First-principles data

| Compound | Symmetry | Method | Result |
|---|---|---|---|
| Mg1 O10 Sr4 Ti3 | I4/mmm | DFT-PBEsol | magnetization M 0.04 μB/atom |
| Cs2 S3 | Cmc21 | MACE-MPA-0 (machine-learned potential) | B_0 13 GPa |